low-density amorphous structure of InGaZnO4 at 5.24 grams per cubic centimetre, O atom (bonded to 1 Ga and 2 Zn; 3.15 Å from the defect) at interstitial H (charge -1; as a hydroxyl; nearest metals Zn at 2.4 Å, Zn at 2.5 Å, Zn at 2.6 Å, In at 3.1 Å and Ga at 3.3 Å); r2SCAN meta-GGA (remark: such values missed their lab check; a learned potential made the glass; metals trap two of the electrons, and in HSE06 such forms are almost never as stable as charge +1; includes a lasting rearrangement of the glass; the sign means little, as η is near 1); C_Q (e²qQ/h) of ¹⁷O 4.11 MHz; EFG asymmetry parameter η 0.96